Computed values

formula, case, theory, remark, "intrinsic activation energy of the surface step, from the adsorbed reactant [eV]", apparent activation energy relative to the gas-phase reactant [eV]
reaction Ru(tmm)(CO)3* → Ru(CH2C(CH)CH2)(CO)3* + H* on Ru(10-11), tmm: trimethylenemethane, r²SCAN+rVV10//rev-vdW-DF2, the same calculation in rev-vdW-DF2 missed its lab check, 0.57, -4.40
the reaction CH3CHCH2* → CH3CCH2* + H* on Mo(110), -, r²SCAN+rVV10//rev-vdW-DF2, the same calculation in rev-vdW-DF2 missed its lab check, 0.42, -1.55